When the gas-phase DEA channel (CuF)2 + e⁻ → CuF⁻ + CuF is calculated with PBE0-D3(BJ)//ωB97X-D3(BJ) (remark: not checked against measurements), the thermochemical threshold energy at 0 K is 0.52 eV.
We ran transition-state theory on HSE06-D3(BJ)//r²SCAN+rVV10 on the reaction O-H* + Hf(MeCp)2Me(OMe) → O-Hf(MeCp)2Me* + MeOH (Hf(MeCp)2Me(OMe) = methoxo(methyl)bis(methylcyclopentadienyl)hafnium) on amorphous Al$_{2}$O$_{3}$ with 7.2 OH/nm² (surface cell area 2.22 nm², p = 10 Pa) (remark: r2SCAN+rVV10 missed its lab check on sticking probabilities; a lower path may exist; includes a rearrangement of the surface; one patch of a glass that a learned potential made; the slab has a lower form; with estimated vibrations) and found that its log10 of the net rate per site in s⁻¹, ignoring competing reactions (150 °C) is 3.8, its log10 of the net rate per site in s⁻¹, ignoring competing reactions (250 °C) is 2.4, its log10 of the net rate per site in s⁻¹, ignoring competing reactions (350 °C) is 1.3 and its log10 of the net rate per site in s⁻¹, ignoring competing reactions (450 °C) is 0.5.
When a Pbcn HfO$_{2}$ (110) slab in vacuum (4 cation layers) (Miller indices referred to a 4.9 × 5.7 × 5.2 Å cell, clean surface) is calculated with r²SCAN+rVV10 (remark: not checked against measurements), the spacing between cation layers 1 and 2 (counted from the surface, mean of both faces) is 3.697 Å and the spacing between cation layers 2 and 3 (counted from the surface, mean of both faces) is 3.695 Å.
We ran LAK on r²SCAN geometries on an O atom (bonded to 1 In, 1 Ga and 1 Zn; to 2 In, 1 Ga and 1 Zn without the defect; 3.65 Å from the defect) at an O vacancy holding two H (charge 0; as two H on metals; the missing O was bonded to 2 Ga and 1 Zn; nearest metals Ga at 1.9 Å, Zn at 2.1 Å, Ga at 2.2 Å, In at 3.4 Å and Ga at 3.7 Å) in amorphous InGaZnO4 of low density (5.24 g/cm³) (remark: such values missed their lab check; a learned potential made the glass) and found that its quadrupole coupling C_Q of ¹⁷O is 3.28 MHz.
When β-Si$_{3}$N$_{4}$(10-10) with 4.5 HCl/nm² adsorbed on the bare surface (lateral cell area of 1.32 nm²) is calculated with r²SCAN+rVV10 (remark: a rebuilt layer, which a real surface needn't reach), the mean Bader charge before the modification (surface N bonded to 1 H of the added atoms) is -2.28 e, the mean Bader charge after the modification (surface N bonded to 1 H of the added atoms) is -2.00 e, the mean length of the intact back bonds to Si before the modification (surface N bonded to 1 H of the added atoms) is 1.614 Å and the mean length of the intact back bonds to Si after the modification (surface N bonded to 1 H of the added atoms) is 1.707 Å.
We ran RPBE on an Ir monomer on Mo(211) (remark: the same calculation in r2SCAN+rVV10 missed its lab check on barriers) and found that its hopping diffusion barrier in the easiest direction is 0.524 eV, its hopping diffusion barrier in the second easiest direction is 1.395 eV and its barrier for exchange with a surface atom is 1.254 eV.
We ran RPBE//r²SCAN+rVV10 on the removal of one surface atom as SiCl3(g) on Si(100)-p(2×2) + 8.5 Cl/nm², adsorbed on the bare buckled-dimer surface (lateral cell area of 1.18 nm²) (remark: not checked against measurements; a rebuilt layer, which a real surface needn't reach; an upper bound) and found that its removal energy (at the easiest site found, with any ligands taken from the surface) is 1.67 eV.
When near-interface H interstitial in Si$_{4}$O$_{5}$N$_{2}$/Si(001) (0.9 Å into the Si from interface 2, bonded to 1 N at charge +1, bonded to 1 Si at charge -1) is calculated with DFT (r2SCAN) (remark: one site in one model; shallow levels aren't counted; its depth differs with its charge), the stable charge with the Fermi level at the VBM of Si is 1 e and the stable charge with the Fermi level at the CBM of Si is -1 e.
When gaseous GeCl3(OtBu) (name: (tert-butoxy)trichlorogermane) is calculated with binary-encounter-Bethe (BEB) theory on Hartree-Fock orbitals with an ωB97M-V threshold (remark: not checked against measurements), the peak total electron-impact ionization cross section is 22.6 Å² and the electron energy at the peak of the ionization cross section is 76 eV.
We ran DFT-PBEsol on the band of the O-H stretch of weakly hydrogen-bonded OH bonded to Si (one mode per cell) at the reacting site after the step O-HfCl3* + H2S → O-HfCl2(SH)* + HCl (earlier: HfCl4 binds at O-H and loses Cl as HCl) on Q³ α-cristobalite SiO$_{2}$(101) surface (4.9 SiOH nm⁻²) (lateral cell size 1.6 nm²) (remark: not checked against measurements; the product may have lower forms; rough, from few k-points) and found that its infrared intensity (per cell, summed over both in-plane directions) is 1500 km/mol.
We ran optB88-vdW//rev-vdW-DF2 on TaAl$_{3}$(211) surface (I4/mmm, no. 139) (outer planes as cut: Al/Al/Al/Ta at depths of 0.0/0.4/0.8/1.3 Å, axes: 3.8 × 3.8 × 8.6 Å) (remark: not checked against measurements) and found that its surface energy (at mid-range chemical potentials) is 1.64 J/m².
When Au adatom defect on a suspended 1T-HfS$_{2}$ monolayer is calculated with rev-vdW-DF2 (remark: depends on the cell's size; not checked against measurements), the formation energy when neutral (from fcc Au) is 2.10 eV.
We ran DFT (r2SCAN) on a Zn atom (neighbours O at 1.93, 1.95, 1.95 and 2.29 Å; H at 1.75 Å; nearest metal Ga at 2.88 Å; 1.75 Å from the defect) at interstitial H (charge 0; as H on metal; nearest metals Zn at 1.8 Å, Ga at 2.2 Å, In at 2.5 Å, Ga at 3.2 Å and Ga at 3.4 Å) in a-In–Ga–Zn–O with cation ratio In:Ga:Zn = 2:3:1 (remark: a learned potential made the glass; the structure isn't a minimum in HSE06; the isotropic part lacks core polarization; this form is never the stable one in HSE06) and found that its isotropic ⁶⁷Zn hyperfine coupling is -35.9 MHz, its principal ⁶⁷Zn hyperfine value (smallest in size) is -23.3 MHz, its principal ⁶⁷Zn hyperfine value (middle in size) is -38.7 MHz and its principal ⁶⁷Zn hyperfine value (largest in size) is -45.6 MHz.
We ran harmonic transition-state theory on r²SCAN+rVV10//rev-vdW-DF2 on dissociation of adsorbed CH$_{2}$OH into CHOH* and H* on Si-terminated C54 TiSi$_{2}$(111) (remark: the same calculation in rev-vdW-DF2 missed its lab check on barriers) and found that its log10 of the forward rate constant in s⁻¹ (200 °C) is 4.6, its log10 of the forward rate constant in s⁻¹ (300 °C) is 6.0, its log10 of the forward rate constant in s⁻¹ (400 °C) is 7.1 and its log10 of the backward rate constant in s⁻¹ (300 °C, per site at unit coverages) is 9.8.
We ran B3LYP-D4/C-PCM on the second transition state in the aqueous cleavage of the Si-O bond of SiF3-OSiH3 (a cluster model of SiO2) by water (helped by H2PO4⁻) (3 further explicit waters, etchant at 1 mol/L, associative path; at this point: 2 H transfers) and found that its Si-O distance (bond to the leaving group) is 1.647 Å and its magnitude of the imaginary frequency is 456 cm-1.
We ran PBEsol + Landauer transport on the fcc Cu Σ3 [1-10] ATGB with (44-5)/(-2-27) planes (remark: the same calculation in r2SCAN missed its lab check) and found that its specific resistance is 0.121 fΩ m², its mean electron reflection probability (incident from the (44-5) grain) is 11.0 %, its mean electron reflection probability (incident from the (-2-27) grain) is 12.8 % and its Landauer conductance per area is 0.9909 ×10¹⁵ S/m².
We ran DFT-PBEsol on GaN (P63mc) (wurtzite structure, under a constant hydrostatic pressure of 8 GPa, in tension along [0001], other stresses relaxed, stress and strain counted from the hydrostatic state) and found that its true tensile stress (at 15% tensile strain) is 43.6 GPa, its true tensile stress (at 16.3% tensile strain) is 43.8 GPa, its true tensile stress (at 17.5% tensile strain) is 43.7 GPa, its true tensile stress (at 18.1% tensile strain) is 42.6 GPa, its true tensile stress (at 18.8% tensile strain) is 41.7 GPa and its true tensile stress (at 20% tensile strain) is 39.3 GPa.
We ran HSE06 on r²SCAN geometries on an O atom (bonded to 3 In and 1 Zn at 2.08 to 2.26 Å) in non-crystalline In-Zn oxide of metal composition In:Zn = 5:1 (quenched structure 2, no defects) (remark: such values missed their lab check; a learned potential made the glass; the sign means little, as η is near 1) and found that its quadrupole coupling C_Q of ¹⁷O is -2.11 MHz.
We ran LAK on r²SCAN geometries on an In atom (bonded to 4 O; 3.15 Å from the defect) at interstitial H (charge +1; as a hydroxyl; nearest metals Ga at 2.4 Å, Ga at 2.5 Å, In at 2.5 Å, In at 2.6 Å and Ga at 3.1 Å) in non-crystalline In-Ga oxide of metal composition In:Ga = 1:1 (remark: such values missed their lab check, which had only other elements; a learned potential made the glass) and found that its quadrupole coupling C_Q of ¹¹⁵In is 245 MHz.
We ran HSE06 on r²SCAN+rVV10 geometries on polar orthorhombic (Pca21) Hf0.5Zr0.5O2 with Sc on 6.25% of the cation sites and compensating vacancies on 1.56% of the O sites ((111) film at -2% biaxial strain, one quasi-random Hf15Zr15Sc2O63 cell, uniform polarization reversal with the polar and spacer layers swapping roles) (remark: not checked against measurements) and found that its switching barrier is 45.1 meV per formula unit.
When the reaction TaCl5(g) + 5 Al(CH3)3(g) → Ta(s) + 5 Al(CH3)2Cl(g) + 5 CH3(g) is calculated with rev-vdW-DF2 (remark: this method missed its lab check, putting depositions too far uphill), the electronic reaction energy is 6.94 eV, the reaction free energy with each gas at 1 bar (200 °C) is 3.72 eV, the reaction free energy with each gas at 1 bar (300 °C) is 3.14 eV and the reaction free energy with each gas at 1 bar (400 °C) is 2.56 eV.
When polar orthorhombic Hf$_{0.5}$Zr$_{0.5}$O$_{2}$ (space group 29) with cation-site Ga at 6.25% and compensating O vacancies on 1.56% of the O sublattice (ε$_{xx}$ = ε$_{yy}$ = +2% referred to the polar phase's (111) plane, this phase's own lowest-energy orientation, one SQS realization, Hf$_{15}$Zr$_{15}$Ga$_{2}$O$_{63}$) is calculated with DFT-PBEsol (remark: not checked against measurements), the shortest edge of the pseudocubic cell is 5.054 Å, the middle edge of the pseudocubic cell is 5.079 Å and the longest edge of the pseudocubic cell is 5.285 Å.
We ran PBEsol on r²SCAN geometries on the (111) coherent twin boundary in BN (F-43m, no. 216) (twin related by rotation about the plane normal, not by reflection) (remark: not checked against measurements) and found that its fault energy is 77.2 mJ/m².
When Ni-site Al in amorphous Zr$_{61}$Ni$_{39}$ (site-averaged) is calculated with DFT (r2SCAN) (remark: a learned potential made the glass), the Bader charge of Al is -0.18 e, the Bader volume of Al is 16.7 Å³, the magnetic moment of Al is 0.0 μB and the distance from Al to its nearest atom is 2.50 Å.